DFT results

Calculations on O4 Sc1 Ta1 (space group P-4m2) (fixed YTaO$_4$ cell) with r²SCAN yield a calculated smallest direct gap of 3.195 eV.
With HSE06@PBE, we obtain for As1 Ca1 I1 Zn1 (space group R3m) a calculated band gap of 1.83 eV.
With SevenNet-l3i5 (machine-learned potential), we obtain for ZrTiO4 (space group I-4m2) (+0.5% uniaxial strain along [110]) an energy relative to the unstrained cell of 0.116 meV/atom and a uniaxial stress, positive in tension of 0.567 GPa.
Calculations on SnPb3Br8 (space group P-6m2) with HSE yield a calculated smallest direct gap of 3.361 eV.
With GGA-PBEsol, we obtain for Lu2 O6 Sc1 Y1 (space group R32) (under 3 GPa) a lattice constant a of 5.660 Å, a lattice constant c of 14.00 Å, a density of 7.439 g/cm³, a mean distance to the nearest neighbour of 2.069 Å, a shortest distance from Lu to its first shell of neighbours of 2.131 Å and a longest distance from Lu to its first shell of neighbours of 2.176 Å.
Calculations on ordered In$_{0.5}$Al$_{0.5}$Sn$_2$C (space group P-6m2) with r²SCAN yield a density of states at the Fermi level of 0.338 states/eV per atom.
Calculations on rock-salt AgCl (space group Fm-3m) (at 1 GPa) with GGA-PBEsol yield a hole mass (harmonic mean over directions) of 0.617 m_e.
With GGA-PBE, we obtain for Dy1 Mg1 O6 Sb1 Sr1 (space group F-43m) a density of 5.668 g/cm³, a mean distance to the nearest neighbour of 2.195 Å, a lattice constant a of 8.324 Å and a mean distance from the Mg site to its 12 nearest neighbours of 2.945 Å.
With rigid-ion Morse (force field), we obtain for ordered Mg$_{0.5}$Zn$_{0.5}$O (space group P3m1) ((0001) plane strained biaxially by -1.5%) a volume of 11.7 Å³ per atom.
Calculations on B1 C2 N1 (space group Pmm2) with PET-OMat-S (machine-learned potential) yield a volume of 5.9 Å³ per atom.
With rigid-ion Morse (force field), we obtain for ordered BaZr$_{0.5}$Ti$_{0.5}$O$_3$ (space group P4/mmm) ((110) plane strained biaxially by -3%) a volume of 13.3 Å³ per atom.
With GLLB-SC, we obtain for 2H-WSe$_2$ ((0001) plane strained biaxially by +0.5%) a mean electron mass of 0.47 electron masses.
Calculations on Zn3SSe2 (space group Imm2) with SCAN yield a hole mass (harmonic mean over directions) of 0.311 m_e.
Calculations on Bi1 Ge2 S5 Sb1 (space group R3m) with vdW-DF-cx yield a calculated band gap of 0.00 eV.
With GGA-PBEsol, we obtain for Sc3Al2InN6 (space group P31m) (on the lattice of Ga3Al2InN6) a calculated smallest direct gap of 3.115 eV.
Calculations on rock salt ScSe with DFT-LDA yield a bulk modulus of 99 GPa.
Calculations on LiPTeO6 (space group Imma) with MACE-MPA-0 (machine-learned potential) (remark: without LO-TO splitting) yield a top optical phonon of 914 cm⁻¹.
Calculations on S6 Sn2 Zr1 (space group C2/m) with GLLB-SC yield a mean electron mass of 0.82 electron masses.
Calculations on Hf1 O8 Si1 Ti2 (space group Pm) (-1.5% [010] uniaxial strain) with r²SCAN yield a calculated smallest direct gap of 2.141 eV.
Calculations on BrF3 (space group Cmc21) with PBE0 yield a calculated smallest direct gap of 4.758 eV.
Calculations on Mg2Cu3Zn (space group R-3m) with GGA-PBE yield a lattice constant a of 5.042 Å, a lattice constant c of 12.13 Å, a density of 5.683 g/cm³ and a mean distance to the nearest neighbour of 2.636 Å.
With PBE+rVV10L, we obtain for Zr2SiPb (space group Pmn21) (on the lattice of Zr2SiGe) a calculated band gap of 0.00 eV.
With AM05, we obtain for Al8 Ca1 Y1 (space group Cmmm) a density of states within about 0.2 eV of the Fermi level of 0.537 states/eV per atom.
With PBE+U, we obtain for Ag1 F3 Mn1 O1 (space group P2$_1$) a largest spin moment on one atom of 3.480 μB.
Calculations on Al1 Ga2 O6 Sc1 (space group P4/mmm) with SevenNet-0 (machine-learned potential) (remark: without LO-TO splitting) yield a top optical phonon of 758 cm⁻¹.
With r²SCAN, we obtain for zinc-blende GaP (space group F-43m) (+2% uniaxial strain along [110], other dimensions held) a lowest optical phonon at the zone centre (negative if imaginary) of 349.2 cm⁻¹.
Calculations on Mg1 Nb1 O6 Ta1 (space group P-42$_1$m) ((001) plane strained biaxially by -2.4%) with PBE0@PBE yield a calculated smallest direct gap of 5.280 eV.
With GGA-PBE, we obtain for Cd3Pb2Se4Te (space group Cm) a volume of 34.6 Å³ per atom.
Calculations on a sheet of Mo1 S1 Se1 (ε$_{biax}$ = +2% in plane) with r²SCAN yield an electron affinity of 4.51 eV.
With PET-OMAD-S (machine-learned potential), we obtain for InGa2Sb3 (space group P3m1) (at 1.5 GPa) a volume of 29.6 Å³ per atom.
With PET-OMAD-S (machine-learned potential), we obtain for a sheet of Sb2Se2Te (+3% biaxial strain in its plane) an energy relative to the unstrained cell of 9.979 meV/atom and a mean in-plane stress, positive in tension of 1.740 N/m.
With GGA-PBE, we obtain for ordered CsSrCl$_{1.5}$I$_{1.5}$ (space group P-4m2) (remark: without LO-TO splitting) a top optical phonon of 243 cm⁻¹.